DFT-PBEsol predicts that the band of the symmetric C-H stretch of CH2 bonded to two C (2 modes per cell) at the reacting site after the step Ru(EtCp)2 → C14H17Ru* + H* (Ru(EtCp)2 dissociates at a C-H bond of an ethyl's CH3) on bare Ir(111) surface (cell area 1.0 nm²) (remark: such values missed their lab check in r2SCAN+rVV10; the product may have lower forms) has a harmonic freq. (intensity-weighted avg.) of 2893 1/cm.

HISS gives V_Ga near the interface of SiO<sub>2</sub> on the polar faces of Al<sub>0.25</sub>Ga<sub>0.75</sub>N (at 5.8 Å into Al<sub>0.25</sub>Ga<sub>0.75</sub>N off interface 1, the Al<sub>0.25</sub>Ga<sub>0.75</sub>N (0001) metal-polar face bordering SiO<sub>2</sub>, with bonds to 4 N) (remark: one site in one model; a broken-symmetry spin state; the same calculation in HSE06 missed its lab check) a defect transition level (0/-1) above E<sub>V</sub> of Al<sub>0.25</sub>Ga<sub>0.75</sub>N of 1.54 eV.

r²SCAN+rVV10 gives the reaction O-H* + O-Y(MeCp)2* → (O)2Y(MeCp)* + MeCpH (later ligand exchange; following O-H* + Y(MeCp)3 → O-Y(MeCp)2* + MeCpH; the grafted Y is bonded to one O and one OH of the surface) on hydroxylated bixbyite Y<sub>2</sub>O<sub>3</sub>(111) at a bridging-OH density of 3.1 nm⁻² (1.94 nm² supercell) (remark: the initial surface has a lower form) a zero-point correction to the reaction energy to the separated products of -0.02 eV.

LAK on r²SCAN geometries gives a Zn atom (bonded to 3 O; to 4 O without the defect; 1.66 Å from the defect) at an O vacancy (charge 0; the missing O was bonded to 1 In and 2 Zn; nearest metals Zn at 1.7 Å, Zn at 1.8 Å, In at 1.8 Å, In at 3.2 Å and Ga at 3.5 Å) in amorphous In-Ga-Zn-O (In:Ga:Zn = 3:1:2) (remark: such values missed their lab check; a learned potential made the glass) a ⁶⁷Zn quadrupole coupling constant (C_Q) of -12.7 MHz.

rev-vdW-DF2//r²SCAN+rVV10 predicts that the ligand transfer F* + Zn(CH3)2 → CH3* + ZnF(CH3), which hands CH3 to a top Zr atom (originally bonded to 6 F) on ZrF<sub>4</sub>(-111) in the β phase (1.80 nm² surface cell) (remark: r2SCAN+rVV10 missed its lab check on barriers) has a reaction barrier with respect to the adsorbed reactant of 0.84 eV, an apparent activation barrier relative to the separated reactants of 0.46 eV, a backward barrier from the adsorbed product state of 0.06 eV and a maximum energy climb along the path through desorption, from any state to a later one of 1.71 eV.

ωB97M-V//r²SCAN+rVV10 predicts that the ligand transfer O* + GeF4 → O-GeF3* + F*, which hands F to a top Hf atom (originally bonded to 6 O) on bare (-111) surface of monoclinic HfO<sub>2</sub> (1.31 nm² surface cell) (remark: not checked against measurements) has an initial-state adsorption energy E<sub>ads</sub> (negative values indicate binding) of -2.85 eV and a ΔE from the separated reactants to the product of -2.76 eV.

DFT-PBEsol predicts that Ce-substituted perovskite SrZrO<sub>3</sub> (1 Ce on Zr sites per 8 formula units) (space group P-1, zero stress, pseudocubic axes with a ≤ b ≤ c) (remark: not checked against measurements) has an a-axis lattice constant of 4.106 Å, a lattice constant b of 4.115 Å, a length of lattice vector c of 4.118 Å, a V<sub>cell</sub>/Z of 69.57 Å^3, a mean metal–anion–metal bridging angle between octahedra of 153.5 ° and a largest departure of a unit-cell angle from 90° of 0.7 °.

DFT-HSE06 predicts that interstitial O near the interface of amorphous HfO2 on amorphous InGa3Zn2O8 (0.7 Å into the amorphous HfO2 from interface 1, bonded to 1 O at charge +2, bonded to 2 Hf + 2 Zn at charge -2) (remark: one site in one model; includes a wider rearrangement of the stack; not converged with the cell's size; this method missed its lab check) has an effective correlation energy U_eff at charge state -1 of -0.82 eV.

transition-state theory on rev-vdW-DF2//r²SCAN+rVV10 predicts that the reaction Be (adatom) + Ga (top layer) → Be (top layer) + Ga (adatom) (an adatom's exchange into the top layer) on adsorbate-free GaP(110) (1.25 nm² surface cell) (remark: not checked against measurements) has a log10 of the rate coefficient for crossing the barrier, in s⁻¹, at 400 °C of 10.0, a log10 of the rate coefficient for crossing the barrier, in s⁻¹, at 550 °C of 10.5 and a log10 of the rate coefficient for crossing the barrier, in s⁻¹, at 700 °C of 10.9.

DFT-r2SCAN predicts that a Ga atom (neighbours O at 1.82, 1.83, 1.88 and 1.96 Å; nearest metal Zn at 2.86 Å; 4.6 Å from the defect) at an O vacancy (charge +1; the missing O was bonded to 3 Ga; nearest metals Ga at 1.5 Å, Ga at 1.7 Å, Ga at 3.0 Å, Ga at 3.2 Å and Ga at 3.6 Å) in a-Ga-Zn-O (cation ratio Ga:Zn = 5:1) (remark: a learned potential made the glass; this form is never the stable one in HSE06) has a s-like net spin within the atom's PAW radius of 0.002 electrons, a p contribution to the atom's net spin in its projector augmented-wave (PAW) sphere of 0.003 electrons and a d spin density integrated over the atom's PAW sphere of 0.002 electrons.

DFT-PBEsol gives Zn/Sn co-doped zinc-blende GaN (12.5% Zn and 12.5% Sn, as fractions of cation sites) (zero external stress, random alloy modelled by one Ga<sub>36</sub>Zn<sub>6</sub>Sn<sub>6</sub>N<sub>48</sub> SQS) (remark: not checked against measurements) a total energy relative to the wurtzite structure of -13.3 meV per formula unit.

r²SCAN+rVV10 predicts that one Ar atom in amorphous Ga<sub>2</sub>O<sub>3</sub> network (at one cell's bottleneck, in a ring of 5 Ga and 5 O atoms, centred 1.69 Å from the nearest atom of the undisturbed glass, closest contact Ar to O 2.38 Å, at the transition state) (remark: a learned potential made the glass; bonds of the glass change) has a highest harmonic frequency from the guest-only partial Hessian of 350 1/cm and a harmonic wavenumber ν̃ of the 2nd highest guest mode in a rigid glass matrix of 250 1/cm.